DFT results

r2SCAN gives Rh6SnSb [Fm-3m] a computed E_gap of 0.00 eV.

r2SCAN gives CsK2Au3 [P4/mmm] a computed E_gap of 0.26 eV.

HSE06 predicts that Sn₂SiGe₃ [Cm] has a computed E_gap of 0.37 eV.

B3LYP+SOC gives Ag2CdSiSe4 [I-42m] (+0.5% uniaxial strain along [001]) a computed E_gap of 1.44 eV.

evGW0@PBEsol predicts that Na₂HgSiS₃Se [Cm] has a computed E_gap of 2.38 eV.

sX-LDA gives Rb₂CsNbO₄ [I4̄2m] a computed E_gap of 4.67 eV.

optB88-vdW predicts that TaMo₂S₂Se₄ [P3m1] has a computed E_gap of 0.00 eV.

evGW0@r2SCAN predicts that ZrS₂ (zirconium(IV) sulfide) [R3̄m] (+1.5% (0001) biaxial strain) has a computed E_gap of 1.90 eV. Experimentally, unstrained ZrS2 (P-3m1) has a band gap of 1.82 eV.

HSE06 gives 6H-silicon carbide (-0.5% (101̄0) biaxial strain) a computed E_gap of 2.91 eV. When unstrained SiC (6H, P63mc) is measured, the band gap is 3.0 eV (indirect).

HSE06 predicts that Pb3Sn3Se2S4 [P1] has a computed E_gap of 0.76 eV.

LDA predicts that ordered InP₀.₇₅Sb₀.₂₅ [I4̄2m] has a computed E_gap of 0.00 eV.

HSE06 gives YCuSSe [P3m1] a computed E_gap of 2.24 eV.

HSE06 gives YAg3Ge [P4mm] a computed E_gap of 0.00 eV.

HSE06 gives CsLiO₂Cl [Cm] a computed E_gap of 0.00 eV.

HSE06 predicts that Li₂SnGeBr₆ [R3] has a computed E_gap of 3.19 eV.

r2SCAN gives ordered Rb₀.₅Li₀.₅I [Cmcm] a computed E_gap of 4.49 eV.